DFT results

W2Ag2CuAl3 in #99 by r²SCAN => formation energy 0.28 eV per atom
Y2BiO2 in #139 by LDA => formation energy -3.01 eV per atom
WRh2Cu in I4/mmm by r²SCAN => formation energy -0.16 eV per atom
W3Pb in #223 by PET-OMAD-S (machine-learned potential) => formation energy 0.80 eV per atom
KInS2 in C2 by r²SCAN => formation energy -1.07 eV per atom
Ni2TeS6 in P-31m by LDA (remark: doubtful: it includes the strain energy of another functional's geometry) => formation energy -0.27 eV per atom
CaPd2GeSi in #129 by HSE => formation energy -0.80 eV per atom
Sn3SSeTe in #44 by r²SCAN => formation energy -0.33 eV per atom
Mn2FeCo in C2/m, 2 + 2 superlattice by r²SCAN (remark: doubtful: a missing or small moment may come from starting with too little spin, or none) => formation energy 0.52 eV per atom
NiIr2Si2 in #164 by HSE => formation energy -0.66 eV per atom
NbMoC2 in P63/mmc by GGA-PBEsol => formation energy -0.09 eV per atom
SrCaAg in #63 by optPBE-vdW (remark: doubtful: it includes the strain energy of another functional's geometry) => formation energy -0.22 eV per atom
LaCoIn2Bi in #123 by vdW-DF => formation energy -0.29 eV per atom
YAgTe2 in #164 by GGA-PBEsol => formation energy -0.90 eV per atom
TaNbCo6 in #123, superlattice, 2/2 stacking by PET-OMat-S (machine-learned potential) => formation energy -0.20 eV per atom
vanadium monoboride (VB) in #62 by MS1 (remark: doubtful: it includes the strain energy of another functional's geometry) => formation energy -0.83 eV per atom [lab value: VB (Cmcm): formation enthalpy -138.49 kJ/mol (298 K)]